Computed values

Au on Hf's site in monoclinic HfO2 (P21/c) (in its lowest form at each charge) was studied in hybrid DFT (HSE06) (remark: not checked against measurements), where its Ω_rel for q = -1 with E_F at the valence-band maximum equals 4.7 Å^3, its defect relaxation volume in charge state -1 at E_F = E_CBM equals 4.7 Å^3, its gradient of formation energy against tensile biaxial strain, (001) plane, charge -1, p-type limit (E_F at VBM) equals -162 meV/% and its strain coefficient of the formation energy for uniaxial stress along [100], tension positive, charge state q = -1, E_F = VBM equals -32 meV/%.

One O atom captured by the Ir monovacancy in Ir1 Si1 (Pnma) (O adjacent to 2 Si and 1 Ir) was studied in DFT (r2SCAN) (remark: rough, from a coarse k-mesh), where its defect relaxation volume equals 1.3 Å^3.

A H_i center in Se1 Zn1 (ground-state structure at each charge state q) was studied in DD-r2SCAN (remark: not checked against measurements), where its Ω_rel for q = +1 with E_F at the valence-band maximum equals 15.3 Å^3, its defect relaxation volume in charge state +1 at E_F = E_CBM equals 26.5 Å^3, its gradient of formation energy against tensile biaxial strain, (001) plane, charge +1, p-type limit (E_F at VBM) equals -53 meV/%, its dE_f/dε for uniaxial stress ∥ [110] (ε > 0 in tension, q = +1, E_F = E_VBM, min. over orientations) equals -35 meV/% and its max ∂E_form/∂ε for [110] uniaxial stress, tension positive, maximum taken over orientations, charge state q = +1, ε_F = VBM equals -18 meV/%.

A V_Zr center in Al3 Zr4 (P6/mmm) (Zr 2e site) was studied in DFT (r2SCAN), where its defect relaxation volume (189-site supercell) equals -12.5 Å^3 and its vacancy-to-nearest-Zr distance equals 2.19 Å.

A Ga_Si center in β-Si3N4 (P63/m) (ground-state structure at each charge state q) was studied in hybrid DFT (HSE06) (remark: not checked against measurements), where its Ω_rel at q = 0 equals 6.9 Å^3.

A Li_Zr center in monoclinic ZrO2 (P21/c) (ground-state structure at each charge state q) was studied in hybrid DFT (HSE06) (remark: not checked against measurements), where its Ω_rel for q = -1 with E_F at the valence-band maximum equals 0.2 Å^3, its defect relaxation volume in charge state -1 at E_F = E_CBM equals 0.7 Å^3, its gradient of formation energy against tensile biaxial strain, (001) plane, charge -1, p-type limit (E_F at VBM) equals -26 meV/% and its strain coefficient of the formation energy for uniaxial stress along [100], tension positive, charge state q = -1, E_F = VBM equals -79 meV/%.

Al on W's site in Al5W (P6322) was studied in DFT (r2SCAN), where its defect relaxation volume (216-site supercell) equals 6.3 Å^3 and its distance from the point-defect atom to the closest aluminum atom equals 2.77 Å.

B on Si's site in B20 CoSi (P213) was studied in RPBE (remark: not checked against measurements), where its defect relaxation volume equals -4.9 Å^3, its solute local moment equals 0.0 Bohr magnetons, its change in total magnetic moment due to the defect equals 0.0 Bohr magnetons, its strain derivative of the formation energy under tensile biaxial strain in the (001) plane equals 77 meV/% and its strain derivative of the defect formation energy under uniaxial tension along [100] equals 28 meV/%.